Simulation summary

Crystal	Symmetry	Case	Method	Remark	Result
the gas-phase reaction Ta(NtBu)(NEt2)3 + HF → Ta(NtBu)F(NEt2)2 + HNEt2	-	-	ωB97M(2)//PBE0-D3(BJ)	not checked against measurements	ΔH_298K for the reaction -87.5 kJ mol⁻¹
non-crystalline In–Ga–Zn oxide with [In]:[Ga]:[Zn] = 3:2:1	-	O atom (of those within 4 Å) whose 1s level changes most at an O vacancy holding one H (charge -1; with two electrons trapped on metals)	LAK ΔSCF on r2SCAN geometries	not checked against measurements; a learned potential made the glass; most sites may ionize in a larger cell; some sites include a lasting rearrangement of the glass; most sites are probably less stable than at charge +1	intersite spread in the chemical shift of the O 1s photoelectron binding energy (1σ, 6 sites) 0.35 eV
scission of CH3NH* into CH3N* and H* on the (011) face of IrSi terminated by Si (axes b < a < c)	-	-	harmonic transition-state theory on RPBE//rev-vdW-DF2	-	log10 of the rate constant of the forward reaction in s⁻¹ at 200 °C -4.6; log10 of the rate constant of the forward reaction in s⁻¹ at 300 °C -1.7; log10 of the rate constant of the forward reaction in s⁻¹ at 400 °C 0.3; log10 of the reverse rate coefficient in s⁻¹ per surface site at 300 °C, for unit coverages of the reacting species 9.7
wurtzite GaN	-	point defect N_i, spin magnetic moments of 1 and 0 μB in charge states 0 and -1, respectively	DD-r2SCAN	-	(0/-) level relative to the valence band maximum 2.87 eV; (0/-) level's depth below the conduction band minimum 0.83 eV
monoclinic HfO2	P21/c	In on Hf's site, net spin 2 μB at charge +1 and 1 μB at charge 0	HISS + one-dimensional multiphonon theory with HSE06 coupling	the same atoms are lower as another defect; the host also self-traps holes; from an extrapolated curve; near or past the s-wave limit, so it only shows fast capture; such values missed their lab check badly, and real capture can be far faster	hole capture cross-section σ_p at 300 K via direct multiphonon emission, defect charge q = 0 before capture 1.9e-14 cm²
bare Cu(100) substrate	-	ordered monolayer of the thiol C2H6S (R-SH → RS* + ½ H2, R = ethyl), 2-molecule cell, 5.26 molecules/nm²	r2SCAN+rVV10 on rev-vdW-DF2 geometries	not checked against measurements	substrate workfunction (WF) before SAM deposition 4.66 eV
4H-SiC	-	H_i-Ga_Si pair, 4H polytype, charge 0, C1 symmetry, local vibrational mode: the 2nd highest of 3, a bend or wag of H across its bond to C	PBEsol at r2SCAN's lattice	-	harmonic vibrational wavenumber 1333 cm⁻¹
cleavage of the MoF3Cl2–Cl bond in gas-phase MoF3Cl3	-	-	ωB97M-V//ωB97X-D3(BJ)	not checked against measurements	D_0 1.33 eV
amorphous Al2O3 with 7.2 OH/nm²	-	reaction HCOOH → O2CH* + H* (by O-H scission), 1.11 nm² of surface per supercell	r2SCAN+rVV10	not checked against measurements; one patch of a glass that a learned potential made; the slab has a lower form	ΔE_r for forming the adsorbed products from the non-interacting reactants, with the surface annealed -1.50 eV
wurtzite GaN with Zn on 16.7% of the cation sites and Nb on 8.33% of the cation sites	-	stress-free, one quasi-random Ga36Zn8Nb4N48 cell	LDA	not checked against measurements	static dielectric tensor component ε_11 = ε_22 at constant strain (3 ∥ c) 11.22; ε_∥(0) for E ∥ c at fixed strain 12.68
gas-phase atomization of CN to N + C	-	parent molecule: cyano radical	ωB97M-V//ωB97X-D3(BJ)	not checked against measurements	D_0 7.47 eV
a-InGaZnO4	-	In atom (bonded to 5 O; 3.82 Å from the defect) at interstitial H (charge -1; as H on metal; nearest metals Zn at 1.6 Å, Zn at 1.8 Å, In at 2.7 Å, In at 2.7 Å and Zn at 3.2 Å)	r2SCAN	such values missed their lab check, which had only other elements; a learned potential made the glass; usually not the lowest form at this charge; includes a lasting rearrangement of the glass	indium-115 quadrupolar coupling C_Q 256 MHz; asymmetry parameter η of the electric field gradient tensor 0.84
monoclinic ZrO2	-	H_i-H_i pair, q = 0	r2SCAN	-	Bader charge of one Zr atom 4.3 Å from the defect center 2.66 e; Bader charge of one O atom 4.7 Å from the defect center -1.35 e; Bader charge of one O atom 4.8 Å from the defect center -1.35 e
gas-phase dissociative ionization e⁻ + Cu(acac)(CNMe) → Cu(acac)⁺ + CNMe + 2 e⁻	-	CNMe: methyl isocyanide, acac: acetylacetonato	B2GP-PLYP-D3(BJ)//ωB97X-D3(BJ)	not checked against measurements; the double hybrid and the other functionals disagree	minimum energy thermochemically required for the reaction at 0 K 10.34 eV
an adatom of Sc on free-standing monolayer 2H-WSe2	-	-	HSE06	the same atoms are lower as another defect; such values missed their lab check	(+/0) level relative to the valence band maximum 1.32 eV; (+/0) level's depth below the conduction band minimum 0.76 eV; defect level ε(+1/0) with respect to the vacuum level -4.16 eV
InGaZnO4 (R3m) with W on 25% of the Ga sites (3.1×10²¹ cm⁻³)	-	crystal with Ga and Zn in separate layers, periodic array of neutral dopants, at the undoped r2SCAN lattice, site symmetry m, no spin-orbit coupling	r2SCAN	not checked against measurements; another form is close in energy, and other methods may prefer it; its carriers are neither clearly free nor bound	mean energy of the minority-spin W d level in the conduction band (above the valence band edge) 4.82 eV; bottom of the minority-spin W d level in the conduction band (above the valence band edge) 4.01 eV; top of the minority-spin W d level in the conduction band (above the valence band edge) 5.33 eV; occupancy of the minority-spin W d resonance in the conduction band 0.0 %; share on W of the minority-spin W d level in the conduction band 62 %
polar orthorhombic (Pca21) Hf0.5Zr0.5O2 with Y on 3.12% of the cation sites and H on 1.56% of the anion sites	-	stress-free, one quasi-random Zr16Hf15YO63H cell	r2SCAN+rVV10	-	effective coordination number of yttrium 6.9; mean Y bond length 2.250 Å; effective coordination number of hafnium 6.8; mean Hf bond length 2.132 Å; effective coordination number of zirconium 6.7; mean Zr bond length 2.144 Å
Ti3Pt5	Ibam, orthorhombic	r2SCAN-relaxed structure, a < c < b	PBEsol + Boltzmann transport with a constant relaxation time	the same calculation in r2SCAN missed its lab check on Hall coefficients for a constant mean free path	ordinary Hall coefficient R_0 at 295 K in a weak field parallel to a (negative for electron-like carriers) 2.45 ×10⁻¹⁰ m³/C; ordinary Hall coefficient R_0 at 295 K in a weak field parallel to b (negative for electron-like carriers) 3.14 ×10⁻¹⁰ m³/C; weak-field ordinary Hall constant at 295 K for a c-axis field (positive if hole-like) 4.12 ×10⁻¹⁰ m³/C; low-field ordinary Hall constant at 295 K, averaged over field directions (positive if hole-like) 3.24 ×10⁻¹⁰ m³/C
dissociative attachment process e + GaBr2I → Br + GaBrI⁻ in the gas phase	-	-	ωB97M-V//ωB97X-D3(BJ)	not checked against measurements	minimum energy thermochemically required for the reaction at 0 K 0.16 eV
otherwise H-covered Si(001)-2×1	-	band of the Ge-H stretch of GeH bonded to Ge and two Si (2 modes per cell) at the reacting site after the step Cl* + H* → HCl(g) (with one atom from each of two neighbouring top atoms that aren't dimerised (GeH-Cl and GeH-H); each site atom also has an outer H), 2.4 nm² cell	rev-vdW-DF2	the product may have lower forms	mean length of the bonds involved in the stretch 1.553 Å
SiCl4 on clean NiSi(010) (Pnma setting, b the shortest axis)	-	adsorbed as the whole molecule, 0.89 per square nanometre	r2SCAN+rVV10	the thin slab distorts; the surface is metastable, as it has a lower form; at best metastable, as a reacted form is lower in r2SCAN+rVV10	net Bader charge of the adsorbate -1.06 e; adsorption-induced work function change 0.18 eV
aqueous cleavage of the Si-O bond of Si(CH3)3-OSi(OH)3 (a cluster model of a silylated oxide or low-k film) by water	-	in neat water with 3 additional explicit waters, direct route without adduct formation	DLPNO-CCSD(T)/CBS//B3LYP-D4 plus ωB97M-V/SMD solvation	this method missed its lab check	relative Gibbs energy of the pre-reactive complex (25 °C, separated reactants as zero) 12.1 kJ mol⁻¹; ΔG‡ relative to separated reactants (Si-O forming, Si-O breaking, 3 H transfers, 25 °C) 156.4 kJ mol⁻¹; Gibbs energy ΔG of the post-reactive complex relative to the reactants at infinite separation (25 °C) 28.7 kJ mol⁻¹
amorphous oxide of Ga and Zn in the atomic ratio 1:2	-	O atom (bonded to 4 Zn; 2.60 Å from the defect) at interstitial H (charge -1; as a hydroxyl; nearest metals Ga at 2.3 Å, Zn at 2.4 Å, Ga at 2.7 Å, Ga at 2.8 Å and Zn at 2.9 Å)	r2SCAN	not checked against measurements; a learned potential made the glass; metals trap two of the electrons, and in HSE06 such forms are almost never as stable as charge +1; without the cell's charged background, about 0.2 eV higher per unit of positive charge; with the core hole its sign may differ	O 1s binding energy shift without final-state effects, relative to the O average in the defect-free film -0.38 eV; initial-state contribution to the O 1s binding energy shift, referenced to the same atom with no defect present -0.03 eV
dissociation of adsorbed Al(C2H5)Cl2 into adsorbed AlCl2 and C2H5 on the Al-terminated RuAl(100) surface	-	-	r2SCAN+rVV10//rev-vdW-DF2	this method puts whole depositions too far uphill	reaction energy for separately adsorbed reactants and products 0.81 eV
gas-phase reaction Si(CH3)2(N(CH3)2)2 + SiF(OH)(OSiH3)2 → Si(CH3)2(N(CH3)2)(OSiF(OSiH3)2) + HN(CH3)2	-	second reactant: a molecular model of a silanol beside a fluoride; surface modeled: silica	transition-state theory with Eckart tunneling on r2SCAN-D4//ωB97X-D3(BJ)	not checked against measurements; part of the path wasn't followed, so the barrier may be higher	log10 k at 100 °C (high-pressure limit, k in cm³ molecule⁻¹ s⁻¹) -21.4; log10 k at 200 °C (high-pressure limit, k in cm³ molecule⁻¹ s⁻¹) -20.8; log10 k at 300 °C (high-pressure limit, k in cm³ molecule⁻¹ s⁻¹) -20.3; log10 k at 400 °C (high-pressure limit, k in cm³ molecule⁻¹ s⁻¹) -20.0
A-type La2O3	-	point defect H_i, charge +1, Cs symmetry, local vibrational mode: the highest of 3, mainly a stretch of O-H	r2SCAN	the structure may be metastable in r2SCAN; rough, as the stretch pulls hard on its neighbours	Δω_harm (H→D at the defect) -951.6 cm⁻¹; H/D wavenumber ratio in the harmonic approximation on deuteration of the defect 1.372; ¹⁶O → ¹⁸O isotope shift of the harmonic frequency for an O atom 0.97 Å from the defect H atom -12.1 cm⁻¹
gas-phase ion-pair formation e⁻ + SnH3(tBu) → SnH3⁻ + tBu⁺ + e⁻	-	-	ωB97M-V//ωB97X-D3(BJ)	not checked against measurements	minimum energy thermochemically required for the reaction at 0 K 7.24 eV
C2H6 adsorbed on Ge(100)-(2×1), with one Cl on each dimer atom	-	coverage 0.78 per nm², intact	r2SCAN+rVV10	-	net Bader charge of the adsorbate 0.00 e; adsorbate-induced shift of the vacuum level -0.02 eV
amorphous SiO2 with 4.1 OH/nm²	-	reaction [C8H11O2Si]* + Mo(CO)6 → [C8H11O2Si]Mo(CO)5* + CO at a full inhibitor layer of trimethoxy(phenyl)silane (bound by SiPh(OMe)3 + H* → SiC8H11O2* + CH4O; 2.1 per nm²), 1.45 nm² of surface per supercell	r2SCAN+rVV10	one patch of a glass that a learned potential made; the slab has a lower form	Bader partial charge on the reacting O atom in the transition-state structure -1.41 e; Bader partial charge on the reacting Mo atom in the transition-state structure 1.44 e; Bader partial charge on the reacting C atom in the transition-state structure 1.16 e
reaction Ru(EtCp)(dmpd)* + H* → Ru(dmpd)* + EtCpH* on Ru(0001) precovered with 10.1 H per nm²	-	1.59 nm² cell, EtCpH: 1-ethylcyclopentadiene, dmpd: 2,4-dimethylpentadienyl	harmonic transition-state theory on rev-vdW-DF2	this method missed its lab check on clean surfaces' barriers; the search may have missed a lower arrangement of the layer; only an estimate, as no saddle converged; may be too fast, as any rise to the separated fragments isn't counted	base-10 logarithm of the per-site forward rate constant in s⁻¹ at 200 °C and unit coverages -4.0; base-10 logarithm of the per-site forward rate constant in s⁻¹ at 300 °C and unit coverages -1.0; base-10 logarithm of the per-site forward rate constant in s⁻¹ at 400 °C and unit coverages 1.2
adsorbate-free Mo(110)	-	C atom (in CH3Al; bonded to 3 H and Al) of the adsorbed product of the step AlMe2* → AlMe* + Me* (earlier: AlMe3 monomer dissociates at its bond to Me), θ = 0.89 nm⁻²	r2SCAN+rVV10	the product may have lower forms	length of the C–H bond 1.09 Å; length of the C–Al bond 1.96 Å; perpendicular height above the outermost heavy atom of the adsorbate-free substrate 4.0 Å
the reaction CH3OH* → CH3* + OH* on Rh(211)	-	-	r2SCAN+rVV10//rev-vdW-DF2	not checked against measurements; the slab's lower magnetic state isn't used	reaction energy for separately adsorbed reactants and products -1.05 eV